gaseous SiF(CH3)3 | ωB97X-D3(BJ) | μ_tot 1.90 D
gaseous Ti(MeCp)(OiPr)3 | PBE0-D3(BJ) | molecular dipole 0.94 D | E(HOMO) -6.68 eV | calculated HOMO-LUMO energy gap 6.08 eV | zero-point vibrational energy 1068.1 kJ mol⁻¹ | standard molar entropy at 298 K 693 J/(mol K) | harmonic wavenumber of the strongest infrared band 1193 cm-1
gaseous WO(SiH2Cl)Cl3 | ωB97X-D3(BJ) | μ_tot 0.82 D
gaseous BMe2(OPh) | PBE0-D3(BJ) | molecular dipole 0.94 D | E(HOMO) -6.94 eV | calculated HOMO-LUMO energy gap 6.52 eV | zero-point vibrational energy 454.5 kJ mol⁻¹ | standard molar entropy at 298 K 420 J/(mol K) | harmonic wavenumber of the strongest infrared band 1363 cm-1